First-principles data

HSE06 on r2SCAN geometries predicts that an In atom (with a share of the trapped electrons; neighbours O at 2.12, 2.26, 2.29 and 2.48 Å; nearest metal In at 2.89 Å; 1.85 Å from the defect) at an O vacancy (charge 0; the missing O was bonded to 2 In and 1 Ga; nearest metals In at 1.9 Å, In at 2.0 Å, Ga at 2.9 Å, Zn at 3.9 Å and Zn at 4.0 Å) in underdense amorphous InGaZnO₄ of density 5.53 g/cm³ (remark: such values missed their lab check, which had only other elements; a learned potential made the glass; the sign means little, as η is near 1) has a QCC C_Q for In-115 of 329 MHz and a quadrupolar asymmetry parameter ηQ of 0.94.